Simulation summary

crystal	symmetry	case	theory	remark	result
amorphous InGaZnO4 quenched at 3 K/ps	-	Zn atom (bonded to 4 O at 1.94 to 2.05 Å), pristine, quenched model 8	LAK on r2SCAN geometries	such values missed their lab check; a learned potential made the glass	quadrupole coupling C_Q of ⁶⁷Zn 19.2 MHz
the gas-phase reaction SnH3Cl → SnH2 + HCl	-	-	PBE0-D3(BJ)	not checked against measurements	activation enthalpy at 298 K (one step) 187.7 kJ/mol; activation entropy at 298 K and 1 bar (one step) 14 J/(mol K)
tetragonal P42/nmc HfO2 containing 12.5 Al atoms per 100 cation sites and 3.12 compensating vacancies per 100 O sites (dopants successively filling adjacent cation sheets normal to the polar phase's [010] direction)	-	σ = 0, Hf28Al4O62 supercell	HSE06 on r2SCAN+rVV10 geometries	not checked against measurements	highest filled level relative to the polar Pca21 phase's (aligned at the anions) 0.11 eV; lowest empty level relative to the polar Pca21 phase's (aligned at the anions) 0.36 eV
a free-standing (112) film of 8 cation layers cut from tetragonal (P42/nmc) ZrO2	-	indexed on a 3.6 × 3.6 × 5.2 Å cell, with 5 H2O taken up on each face per 37 Å² cell	one-shot HSE06 on r2SCAN+rVV10 orbitals and geometries	not checked against measurements; it may have no barrier to the lower form; some molecules are loosely bound and turn easily; sensitive to the arrangement of H; only metastable	change in ionisation energy from the bare film (from the bulk band edge, mean of both faces) -0.24 eV
an intermediate of the gas-phase silylation Rh(acac)(cod) + SiH4 → Rh(SiH3)(cod) + Hacac	-	singlet, whose only reacting bonds are the old Rh-O and the new Rh-Si; Hacac: acetylacetone (enol), acac: acetylacetonate, cod: 1,5-cyclooctadiene	ωB97X-D3(BJ)	-	Rh-O distance (bond that the reaction breaks) 2.05 Å; Rh-O Mayer bond order (bond that the reaction breaks) 0.69; H-Si distance (bond that the reaction breaks) 2.18 Å; H-Si Mayer bond order (bond that the reaction breaks) 0.19; Rh-Si distance (bond that the reaction forms) 2.31 Å; Rh-Si Mayer bond order (bond that the reaction forms) 0.92
diamond cubic Si	-	complex of C on a lattice site and Au on a lattice site (C(Si)–Au(Si)), charge 0, spin 1/2, about Cs symmetry, nucleus: Si with 4 Si at 2.35 to 2.38 Å, 7.63 Å from the atom with the most spin, mean of 2 alike	HSE06	the isotropic part lacks core polarization	principal ²⁹Si hyperfine value (smallest in size) -9.22 MHz; principal ²⁹Si hyperfine value (middle in size) -9.64 MHz; principal ²⁹Si hyperfine value (largest in size) -15.7 MHz
gaseous RuS3	-	name: ruthenium trisulfide	ωB97X-D3(BJ)	-	harmonic wavenumber (mode 1 of 6 in ascending order) 96 cm-1; harmonic wavenumber (mode 2 of 6 in ascending order) 176 cm-1; harmonic wavenumber (mode 3 of 6 in ascending order) 176 cm-1; harmonic wavenumber (mode 4 of 6 in ascending order) 563 cm-1; harmonic wavenumber (mode 5 of 6 in ascending order) 619 cm-1; harmonic wavenumber (mode 6 of 6 in ascending order) 619 cm-1
Si2N2O (amorphous)	-	one H2O molecule	transition-state theory on PBE0-D3(BJ) on r2SCAN+rVV10 geometries	not checked against measurements; a learned potential made the glass; for the intact gas, which may also react with the glass; uncertain by an order of magnitude or more; a real film may be far more permeable; in some cells the gas reacts beyond the saddle	log10 of the permeability in mol/(m s Pa) (dilute gas, 200 °C, median over 5 cells) -45.7; log10 of the permeability in mol/(m s Pa) (dilute gas, 400 °C, median over 5 cells) -37.1; log10 of the permeability in mol/(m s Pa) (dilute gas, 900 °C, median over 5 cells) -28.2
single Ru adatom on the Cu(100) surface whose outermost layer is one-quarter Ni	-	-	transition-state theory on PBEsol with r2SCAN+rVV10's prefactor	not checked against measurements; the added element's arrangement is assumed	rate per path of hopping in the easiest direction (25 °C) 4.5e-10 s⁻¹; rate per path of hopping in the easiest direction (100 °C) 1.2e-05 s⁻¹; rate per path of hopping in the easiest direction (250 °C) 1.3 s⁻¹; rate per path of hopping in the easiest direction (400 °C) 780 s⁻¹
GaH2 + Cl⁺ + 2e⁻ channel in the electron ionization of gas-phase GaH2Cl	-	-	CCSD(T)//ωB97X-D3(BJ)	not checked against measurements	thermochemical threshold energy at 0 K 17.46 eV
P segregated to the coincidence interface between Ru(0001) and Ta-terminated TaN(0001) in the WC structure	-	solute occupying the most compressed Ru site, one per 1.01 nm², surface cells matched 16:13, rotated by 13.9°, TaN strained 2.2% and 2.2%	r²SCAN	not checked against measurements; an idealized interface, with no sites tried inside the TaN	segregation energy from a substitutional site in bulk Ru (negative if bound) -0.31 eV
H atom transfer from adsorbed AlHCl2 to the Al-terminated θ-CuAl2(001) surface, leaving AlCl2*	-	-	harmonic transition-state theory on rev-vdW-DF2	this method missed its lab check on barriers	log10 of the forward rate constant in s⁻¹ (200 °C) 8.9; log10 of the forward rate constant in s⁻¹ (300 °C) 9.6; log10 of the forward rate constant in s⁻¹ (400 °C) 10.2; log10 of the backward rate constant in s⁻¹ (300 °C, per site at unit coverages) 10.6; log10 of the reaction probability per collision from the gas (300 °C) 0.0
reaction Ru(cymene)(chd)* + O* → Ru(cyclo[C(C(CH3)2)CHCHC(CH3)CHCH])(chd)* + OH* on Ru(10-11)	-	chd: 1,3-cyclohexadiene, cymene: p-cymene	rev-vdW-DF2	this method puts whole depositions too far uphill	reaction energy (each species adsorbed separately) -2.49 eV
cleavage of the W–O bond by aqueous Cl⁻ in the WO2(OH)-OWO2OH cluster model of WO3	-	3 additional explicit water molecules, 1 M etchant, pathway in which the metal first binds the incoming group	ωB97M-V/C-PCM//B3LYP-D4	this method missed its lab check; the change with temperature is unreliable; the metal has fewer neighbors than in many solids, so may react far more easily than its film; the metal may hold too few waters; ωB97M-V's barriers on metals are below measured ones; forms with a further bridge, which can be much lower, were left out	log10 of the Eyring rate per bond in s⁻¹ (80 °C, 1 mol/L of etchant) 4.8
reaction CO2* → CO* + O* on Mo(110) precovered with 10.7 CO per nm²	-	surface cell area 1.12 nm²	optB88-vdW//rev-vdW-DF2	the same calculation in rev-vdW-DF2 missed its lab check on clean surfaces' barriers; the saddle is mainly another motion than the bond's breaking; it binds differently on the clean surface	energy of the transition state less that on the clean surface, both relative to the gas 1.68 eV
reaction CH* → C* + H* on Si-terminated hexagonal MoSi2(10-11)	-	-	rev-vdW-DF2	-	C-H distance in the transition state (breaking bond) 1.53 Å; magnitude of the transition state's imaginary frequency (rigid slab) 1151 cm-1; net Bader charge on the adsorbate in the transition state -2.12 e; zero-point correction to the forward barrier -0.16 eV
beta-Si3N4	No. 176	complex of a H interstitial and a Si-on-N antisite defect (H(i)–Si(N)), charge 0, on the N site with 3 Si at 1.73 to 1.74 Å, atom: N with 3 Si at 1.71 to 1.76 Å, 2.8 Å from the defect	r2SCAN ΔSCF	such values missed their lab check	core-level N 1s binding-energy shift (relative to the same site in the perfect crystal) -0.28 eV; core-level N 1s binding-energy shift (relative to the mean over N's sites in the perfect crystal) -0.18 eV; initial-state part of the N 1s shift (relative to the same site in the perfect crystal) -0.17 eV; final-state (screening) part of the N 1s shift (relative to the same site in the perfect crystal) -0.11 eV
O vacancy with 2 of its neighboring O swapped for 2 N, near the a-Al2O3/a-InGaZnO4 interface	-	depth in a-Al2O3 = 5.1 Å, relative to interface 1	HISS	one site in one model; shallow levels aren't counted; the defect moves or rebonds away from this site; includes a wider rearrangement of the stack	stable charge with the Fermi level at the VBM of amorphous InGaZnO4 4 e; stable charge with the Fermi level at the CBM of amorphous InGaZnO4 0.00 e
Al3Sc	No. 221	(100)-oriented surface, L12 structure, 16.3 Å slab, relaxed in the 1×1 cell, cut between atomic planes 2.04 Å apart, with Al and Sc outermost on one side and Al on the other, on the side cut with Al and Sc outermost, for the outermost Sc atom	r²SCAN	-	outward displacement from the bulk site 0.05 Å; lateral displacement from the bulk site 0.00 Å; Bader charge 1.31 e; shortest Sc-Al distance 2.891 Å
the reaction Ni(EtCp)2(g) + 6 Al(CH3)2Cl(g) → NiAl3(s) + 3 Al(CH3)Cl2(g) + 23/7 cyclo[C(CHCH3)CHCHCHCH](g) + 131/14 H2(g)	-	-	RPBE//rev-vdW-DF2	this method missed its lab check, putting depositions too far uphill	electronic reaction energy 5.32 eV; reaction free energy with each gas at 1 bar (200 °C) -0.12 eV; reaction free energy with each gas at 1 bar (300 °C) -0.94 eV; reaction free energy with each gas at 1 bar (400 °C) -1.77 eV
zirconium adatom on a free-standing trigonal-prismatic (2H) WS2 monolayer	-	-	dielectric-dependent range-separated hybrid r2SCAN	such values missed their lab check	transition level above valence band (+2/+1) 0.62 eV; transition level below conduction band (+2/+1) 2.30 eV; transition level relative to the vacuum level (+2/+1) -5.81 eV
a-SiO2 with an OH site density of 4.1 sites/nm²	-	reaction O-H* + Ru(chd)(CO)3 → O-Ru(CO)3(chd·H)* (Ru(chd)(CO)3 = tricarbonyl(1,3-cyclohexadiene)ruthenium) at a full inhibitor layer of butylphosphonic acid (bound by BuPO3H2 + OH* → PC4H10O3* + H2O; 3.4 per nm²), less one molecule per cell,, in-plane cell area 1.45 nm², pressure of the gas 10 Pa	transition-state theory on r2SCAN+rVV10	not checked against measurements; one patch of a glass that a learned potential made; the product can fall back, so it assumes a further step that takes 1 s; the slab has a lower form; with estimated vibrations	log10 of the net rate per site in s⁻¹, ignoring competing reactions (150 °C) -23.5; log10 of the net rate per site in s⁻¹, ignoring competing reactions (250 °C) -21.5; log10 of the net rate per site in s⁻¹, ignoring competing reactions (350 °C) -20.5
gas-phase reaction Mn(EtCp)2 + H2O → Mn(EtCp)(OH) + EtCpH	-	-	ωB97M-V//PBE0-D3(BJ)	not checked against measurements; the functionals disagree widely; a ground state's spin is unsure	reaction enthalpy at 298 K 45.2 kJ/mol; Gibbs energy of reaction at 298 K and 1 bar 15 kJ/mol; Gibbs energy of reaction at 500 K and 1 bar -4 kJ/mol; Gibbs energy of reaction at 700 K and 1 bar -22 kJ/mol
T-phase (P42/nmc) Hf0.5Zr0.5O2 (110) film with 6 layers of metal ions and vacuum on both sides	-	orientation given in the axes of a 3.6 × 3.6 × 5.2 Å cell, Hf planes alternating with Zr planes, 4 H2O per surface, in-plane cell area 26 Å²	one-shot HSE06 on r2SCAN+rVV10 orbitals and geometries	not checked against measurements; some molecules are loosely bound and turn easily; sensitive to the arrangement of H; the k-mesh can miss a band edge	electron affinity (from the bulk band edge, mean of both faces) 1.38 eV